Calculated properties

| compound | symmetry | system | functional | result |
|---|---|---|---|---|
| delafossite copper aluminum oxide | R3̄m, no. 166 | Zr at the Cu position (Zr(Cu)), sublattice concentration 1/16 | DFT-r2SCAN | cell spin magnetic moment 3 μB |
| Y₆Ga₂Al | P6̄2m, no. 189 | neutral Y vacancy (V(Y)) (12-fold site), 27-atom supercell, referenced to the pure elements | DFT-r2SCAN | formation energy E_f 1.63 eV |